Computed values

the Al–Ca pair (neutral atoms, isolated) (lowest-energy electronic solution found, vs. two non-interacting atoms) was studied in scalar-relativistic CCSD(T) (remark: not checked against measurements), where its E_int at R = 1.8 Å equals 5.717 eV, its E_int at R = 2 Å equals 3.171 eV, its E_int at R = 2.2 Å equals 1.637 eV, its E_int at R = 2.4 Å equals 0.762 eV and its E_int at R = 2.6 Å equals 0.214 eV.

the Y–I pair (neutral atoms, isolated) (lowest-energy electronic solution found, vs. two non-interacting atoms) was studied in scalar-relativistic LDA (remark: not checked against measurements), where its E_int at R = 1.4 Å equals 57.87 eV, its E_int at R = 1.5 Å equals 40.23 eV, its E_int at R = 1.6 Å equals 26.98 eV, its E_int at R = 1.8 Å equals 10.33 eV, its E_int at R = 2 Å equals 1.997 eV and its E_int at R = 2.2 Å equals -2.064 eV.

Within scalar-relativistic r2SCAN, the Li–Hg pair (neutral atoms, isolated) (lowest-energy electronic solution found, vs. two non-interacting atoms) (remark: not checked against measurements) is found to have an E_int at R = 2.6 Å of -0.170 eV.

an isolated pair of neutral Si and Zn atoms (lowest electronic state found, relative to the separate atoms) was studied in scalar-relativistic r2SCAN (remark: not checked against measurements), where its E_int at R = 0.2 Å equals 8018.1 eV, its E_int at R = 0.25 Å equals 5037.0 eV, its E_int at R = 0.3 Å equals 3292.3 eV, its E_int at R = 0.35 Å equals 2224.6 eV, its E_int at R = 0.4 Å equals 1545.1 eV and its E_int at R = 0.45 Å equals 1107.4 eV.

a homonuclear pair of neutral cadmium atoms in isolation (lowest-energy electronic solution found, vs. two non-interacting atoms) was studied in scalar-relativistic r2SCAN (remark: not checked against measurements), where its E_int at R = 1.4 Å equals 50.12 eV, its E_int at R = 1.5 Å equals 33.13 eV, its E_int at R = 1.6 Å equals 22.00 eV, its E_int at R = 1.8 Å equals 9.717 eV, its E_int at R = 2 Å equals 4.329 eV and its E_int at R = 2.2 Å equals 1.907 eV.

the Ag–Pt pair (neutral atoms, isolated) (lowest-energy electronic solution found, vs. two non-interacting atoms) was studied in scalar-relativistic LDA (remark: not checked against measurements), where its E_int at R = 0.9 Å equals 442.4 eV and its E_int at R = 1 Å equals 274.7 eV.

the Be–Ag pair (neutral atoms, isolated) (lowest-energy electronic solution found, vs. two non-interacting atoms) was studied in scalar-relativistic CCSD(T) (remark: not checked against measurements), where its E_int at R = 0.9 Å equals 54.06 eV, its E_int at R = 1 Å equals 33.15 eV, its E_int at R = 1.1 Å equals 20.66 eV, its E_int at R = 1.2 Å equals 12.98 eV, its E_int at R = 1.3 Å equals 8.091 eV and its E_int at R = 1.4 Å equals 4.892 eV.

the N–Ge pair (neutral atoms, isolated) (lowest-energy electronic solution found, vs. two non-interacting atoms) was studied in scalar-relativistic ωB97M-V (remark: not checked against measurements), where its E_int at R = 0.125 Å equals 10634.2 eV, its E_int at R = 0.15 Å equals 7655.4 eV, its E_int at R = 0.2 Å equals 4349.5 eV, its E_int at R = 0.25 Å equals 2733.6 eV, its E_int at R = 0.3 Å equals 1853.9 eV and its E_int at R = 0.35 Å equals 1284.5 eV.

an isolated pair of neutral As atoms (lowest electronic state found, relative to the separate atoms) was studied in scalar-relativistic MP2 (remark: not checked against measurements), where its E_int at R = 0.7 Å equals 555.3 eV, its E_int at R = 0.8 Å equals 313.9 eV, its E_int at R = 0.9 Å equals 186.3 eV, its E_int at R = 1 Å equals 115.1 eV, its E_int at R = 1.1 Å equals 72.66 eV and its E_int at R = 1.2 Å equals 45.83 eV.

Within scalar-relativistic CCSD(T), the B–Fe pair (neutral atoms, isolated) (lowest-energy electronic solution found, vs. two non-interacting atoms) (remark: not checked against measurements) is found to have an E_int at R = 0.1 Å of 9350.3 eV, an E_int at R = 0.125 Å of 6534.9 eV, an E_int at R = 0.15 Å of 4781.4 eV, an E_int at R = 0.2 Å of 2758.6 eV, an E_int at R = 0.25 Å of 1699.2 eV and an E_int at R = 0.3 Å of 1106.4 eV.

Within scalar-relativistic MP2, the O–Ir pair (neutral atoms, isolated) (lowest-energy electronic solution found, vs. two non-interacting atoms) (remark: not checked against measurements; lacks spin-orbit coupling, which matters here) is found to have an E_int at R = 1.4 Å of -2.396 eV and an E_int at R = 1.5 Å of -4.544 eV.

an isolated pair of neutral S and Ti atoms (lowest electronic state found, relative to the separate atoms) was studied in scalar-relativistic Hartree-Fock (remark: not checked against measurements), where its E_int at R = 0.45 Å equals 1046.7 eV, its E_int at R = 0.5 Å equals 787.1 eV, its E_int at R = 0.6 Å equals 473.0 eV, its E_int at R = 0.7 Å equals 304.2 eV, its E_int at R = 0.8 Å equals 191.8 eV and its E_int at R = 0.9 Å equals 119.0 eV.

the Na–Tl pair (neutral atoms, isolated) (lowest-energy electronic solution found, vs. two non-interacting atoms) was studied in scalar-relativistic ωB97M-V (remark: not checked against measurements), where its E_int at R = 0.6 Å equals 757.2 eV, its E_int at R = 0.7 Å equals 449.0 eV and its E_int at R = 0.8 Å equals 280.4 eV.

Within scalar-relativistic CCSD(T), the Si–Mn pair (neutral atoms, isolated) (lowest-energy electronic solution found, vs. two non-interacting atoms) (remark: not checked against measurements) is found to have an E_int at R = 0.15 Å of 11840.5 eV, an E_int at R = 0.2 Å of 6775.7 eV, an E_int at R = 0.25 Å of 4328.3 eV, an E_int at R = 0.3 Å of 2871.9 eV, an E_int at R = 0.35 Å of 1939.5 eV and an E_int at R = 0.4 Å of 1354.7 eV.

Within scalar-relativistic Hartree-Fock, the N–Ba pair (neutral atoms, isolated) (lowest-energy electronic solution found, vs. two non-interacting atoms) (remark: not checked against measurements) is found to have an E_int at R = 0.5 Å of 793.3 eV, an E_int at R = 0.6 Å of 456.3 eV, an E_int at R = 0.7 Å of 280.4 eV, an E_int at R = 0.8 Å of 178.8 eV, an E_int at R = 0.9 Å of 113.2 eV and an E_int at R = 1 Å of 70.17 eV.

the Cu–Rh pair (neutral atoms, isolated) (lowest-energy electronic solution found, vs. two non-interacting atoms) was studied in scalar-relativistic ωB97M-V (remark: not checked against measurements), where its E_int at R = 0.3 Å equals 8265.5 eV, its E_int at R = 0.35 Å equals 5551.8 eV, its E_int at R = 0.4 Å equals 3844.1 eV, its E_int at R = 0.45 Å equals 2755.4 eV, its E_int at R = 0.5 Å equals 2020.8 eV and its E_int at R = 0.6 Å equals 1053.1 eV.

the Ni–Tc pair (neutral atoms, isolated) (lowest-energy electronic solution found, vs. two non-interacting atoms) was studied in scalar-relativistic MP2 (remark: not checked against measurements), where its E_int at R = 0.7 Å equals 546.5 eV.

a homonuclear pair of neutral xenon atoms in isolation (lowest-energy electronic solution found, vs. two non-interacting atoms) was studied in scalar-relativistic ωB97M-V (remark: the same calculation in r2SCAN missed its lab check on noble gases' repulsion below 80 eV), where its E_int at R = 0.8 Å equals 829.2 eV, its E_int at R = 0.9 Å equals 540.9 eV, its E_int at R = 1 Å equals 360.3 eV, its E_int at R = 1.1 Å equals 248.0 eV, its E_int at R = 1.2 Å equals 175.9 eV and its E_int at R = 1.3 Å equals 127.5 eV.

Within scalar-relativistic ωB97M-V, the Ag–Ba pair (neutral atoms, isolated) (lowest-energy electronic solution found, vs. two non-interacting atoms) (remark: not checked against measurements) is found to have an E_int at R = 1.4 Å of 49.33 eV, an E_int at R = 1.5 Å of 32.81 eV, an E_int at R = 1.6 Å of 21.92 eV, an E_int at R = 1.8 Å of 9.862 eV, an E_int at R = 2 Å of 4.298 eV and an E_int at R = 2.2 Å of 1.562 eV.

the Kr–Ta pair (neutral atoms, isolated) (lowest-energy electronic solution found, vs. two non-interacting atoms) was studied in scalar-relativistic MP2 (remark: not checked against measurements; lacks spin-orbit coupling, which matters here), where its E_int at R = 3 Å equals 0.153 eV, its E_int at R = 3.25 Å equals 0.063 eV and its E_int at R = 3.5 Å equals 0.010 eV.

Within scalar-relativistic LDA, the Be–O pair (neutral atoms, isolated) (lowest-energy electronic solution found, vs. two non-interacting atoms) (remark: not checked against measurements) is found to have an E_int at R = 0.05 Å of 6743.7 eV, an E_int at R = 0.07 Å of 4334.7 eV, an E_int at R = 0.1 Å of 2624.1 eV, an E_int at R = 0.125 Å of 1867.5 eV, an E_int at R = 0.15 Å of 1383.2 eV and an E_int at R = 0.2 Å of 814.8 eV.

the Na–In pair (neutral atoms, isolated) (lowest-energy electronic solution found, vs. two non-interacting atoms) was studied in scalar-relativistic PBE0 (remark: not checked against measurements), where its E_int at R = 1.8 Å equals 4.520 eV, its E_int at R = 2 Å equals 2.257 eV, its E_int at R = 2.2 Å equals 0.915 eV, its E_int at R = 2.4 Å equals 0.156 eV and its E_int at R = 2.6 Å equals -0.252 eV.

a homonuclear pair of neutral iron atoms in isolation (lowest-energy electronic solution found, vs. two non-interacting atoms) was studied in scalar-relativistic ωB97M-V (remark: not checked against measurements), where its E_int at R = 0.25 Å equals 7369.4 eV, its E_int at R = 0.3 Å equals 4737.8 eV, its E_int at R = 0.35 Å equals 3216.8 eV, its E_int at R = 0.4 Å equals 2282.1 eV, its E_int at R = 0.45 Å equals 1596.2 eV and its E_int at R = 0.5 Å equals 1108.7 eV.

the S–La pair (neutral atoms, isolated) (lowest-energy electronic solution found, vs. two non-interacting atoms) was studied in scalar-relativistic r2SCAN (remark: not checked against measurements), where its E_int at R = 0.25 Å equals 9317.4 eV, its E_int at R = 0.3 Å equals 6144.7 eV, its E_int at R = 0.35 Å equals 4130.3 eV, its E_int at R = 0.4 Å equals 2888.9 eV, its E_int at R = 0.45 Å equals 2095.7 eV and its E_int at R = 0.5 Å equals 1565.8 eV.

Within scalar-relativistic MP2, an isolated pair of neutral Ga and Ru atoms (lowest electronic state found, relative to the separate atoms) (remark: not checked against measurements) is found to have an E_int at R = 1.6 Å of 6.102 eV, an E_int at R = 1.8 Å of 0.628 eV, an E_int at R = 2 Å of -1.586 eV and an E_int at R = 2.2 Å of -2.857 eV.

Within scalar-relativistic r2SCAN, an isolated pair of neutral Si and Ag atoms (lowest electronic state found, relative to the separate atoms) (remark: not checked against measurements) is found to have an E_int at R = 0.5 Å of 1226.9 eV, an E_int at R = 0.6 Å of 703.2 eV, an E_int at R = 0.7 Å of 430.3 eV, an E_int at R = 0.8 Å of 271.9 eV, an E_int at R = 0.9 Å of 166.5 eV and an E_int at R = 1 Å of 101.5 eV.

Within scalar-relativistic Hartree-Fock, an isolated pair of neutral Zn and Tl atoms (lowest electronic state found, relative to the separate atoms) (remark: not checked against measurements; lacks spin-orbit coupling, which matters here) is found to have an E_int at R = 1.1 Å of 132.5 eV, an E_int at R = 1.2 Å of 84.50 eV, an E_int at R = 1.3 Å of 54.54 eV, an E_int at R = 1.4 Å of 35.68 eV, an E_int at R = 1.5 Å of 23.68 eV and an E_int at R = 1.6 Å of 15.96 eV.

the B–P pair (neutral atoms, isolated) (lowest-energy electronic solution found, vs. two non-interacting atoms) was studied in scalar-relativistic PBE0 (remark: not checked against measurements), where its E_int at R = 0.7 Å equals 82.10 eV, its E_int at R = 0.8 Å equals 53.49 eV, its E_int at R = 0.9 Å equals 34.71 eV, its E_int at R = 1 Å equals 21.31 eV, its E_int at R = 1.1 Å equals 11.79 eV and its E_int at R = 1.2 Å equals 5.394 eV.

Within scalar-relativistic ωB97M-V, the Na–Tc pair (neutral atoms, isolated) (lowest-energy electronic solution found, vs. two non-interacting atoms) (remark: not checked against measurements) is found to have an E_int at R = 0.2 Å of 8866.8 eV, an E_int at R = 0.25 Å of 5471.5 eV, an E_int at R = 0.3 Å of 3561.5 eV, an E_int at R = 0.35 Å of 2441.3 eV, an E_int at R = 0.4 Å of 1748.6 eV and an E_int at R = 0.45 Å of 1285.0 eV.

the As–Xe pair (neutral atoms, isolated) (lowest-energy electronic solution found, vs. two non-interacting atoms) was studied in scalar-relativistic Hartree-Fock (remark: not checked against measurements), where its E_int at R = 0.7 Å equals 882.6 eV, its E_int at R = 0.8 Å equals 541.0 eV, its E_int at R = 0.9 Å equals 337.6 eV, its E_int at R = 1 Å equals 219.2 eV, its E_int at R = 1.1 Å equals 147.8 eV and its E_int at R = 1.2 Å equals 102.3 eV.

an isolated pair of neutral Ga and Tl atoms (lowest electronic state found, relative to the separate atoms) was studied in scalar-relativistic ωB97M-V (remark: not checked against measurements), where its E_int at R = 0.8 Å equals 538.8 eV, its E_int at R = 0.9 Å equals 335.7 eV and its E_int at R = 1 Å equals 212.4 eV.

an isolated pair of neutral P and Cu atoms (lowest electronic state found, relative to the separate atoms) was studied in scalar-relativistic r2SCAN (remark: not checked against measurements), where its E_int at R = 1.8 Å equals -1.819 eV and its E_int at R = 2 Å equals -2.536 eV.